r2SCAN predicts that Ca2Mn3Ni3Al2B2 (P6mm) has an E_form of -0.31 eV atom⁻¹.

r2SCAN+rVV10 gives Au2Sc2SnS4 (P-3m1) an E_form of -1.11 eV atom⁻¹.

r2SCAN+rVV10 gives Fe2PdS4 (P4122) an E_form of -0.47 eV atom⁻¹.

r2SCAN predicts that monoclinic Cs4MgTl4Sn8 (C2/m, no. 12) (spin-restricted) has an E_form of -0.23 eV atom⁻¹.

r2SCAN+U predicts that triclinic Cu2NiWO5 (P-1, no. 2) has an E_form of -1.42 eV atom⁻¹.

r2SCAN+U+rVV10 gives monoclinic PbTiO2 (P21/c, no. 14) (spin-restricted) an E_form of -2.42 eV atom⁻¹.

r2SCAN+U gives CuMg4Ni3O8 (C2/m) an E_form of -2.06 eV atom⁻¹.

r2SCAN+rVV10 predicts that NaHgSb (F-43m) has an E_form of -0.33 eV atom⁻¹.